- MgScNO (space group Pbcm), at 6 GPa: TASK (remark: doubtful) hole mass (harmonic mean over directions) 0.509 m_e
- RbInBiH (space group P3m1, trigonal): r2SCAN (remark: doubtful: the gap is so narrow that the bands may be inverted) hole mass (harmonic mean over directions) 0.058 m_e
- InAl4As4Sb (space group I-4m2, tetragonal), ε_biax = +0.8% in the (001) plane: r2SCAN hole mass (harmonic mean over directions) 0.221 m_e, energy relative to the unstrained cell 1.009 meV/atom, mean in-plane stress, positive in tension 0.807 GPa
- Zn5In2S8 (space group I-4m2), +1.6% uniaxial strain along [110]: PBEsol hole mass (harmonic mean over directions) 0.450 m_e, energy relative to the unstrained cell 0.712 meV/atom, uniaxial stress, positive in tension 0.750 GPa
- C4H3N3 (space group Pc, monoclinic), uniaxially strained by +4.5% along [001], zero transverse strain: N12 (remark: doubtful) hole mass (harmonic mean over directions) 7.052 m_e
- Mg2SnGeP4 (space group I-4, tetragonal): PBEsol hole mass (harmonic mean over directions) 0.292 m_e, shear modulus (Hill average) 28.16 GPa, Young's modulus (Hill average) 73.78 GPa, elastic constant C11 93.54 GPa, elastic constant C12 50.10 GPa
- CaTlInPbI6 (space group R3, rhombohedral): TASK (remark: doubtful) hole mass (harmonic mean over directions) 3.725 m_e
- C14H8Fe2N6O4S4 (space group P-1, triclinic), at p = 2 GPa: HSE06+D3 hole mass (harmonic mean over directions) 2.309 m_e, largest spin moment on one atom 3.220 μB